| compound | symmetry | functional | mean Bader charge on barium atoms [e] | mean Bader charge on lanthanum atoms [e] | mean Bader charge on cobalt atoms [e] | mean Bader charge on niobium atoms [e] | mean Bader charge on oxygen atoms [e] |
|---|---|---|---|---|---|---|---|
| BaLaCoNbO6 | P1, triclinic | r2SCAN+U | 1.57 | 2.17 | 1.42 | 2.80 | -1.33 |